r²SCAN predicts that trigonal Ga2AlN2P [P3m1] (remark: without LO-TO splitting) has a highest optical phonon frequency at Γ of 656 1/cm.

PBEsol predicts that orthorhombic BaPdZn2Sn [Imm2] (2 GPa) (remark: without LO-TO splitting) has a highest optical phonon frequency at Γ of 188 1/cm.

rVV10 gives β-AuSe [C2/m] (+1% uniaxial strain along [001]) (remark: without LO-TO splitting) a highest optical phonon frequency at Γ of 207 1/cm.

PBEsol predicts that monoclinic HgSn2ZnS4 [C2/m] (remark: without LO-TO splitting) has a highest optical phonon frequency at Γ of 353 1/cm.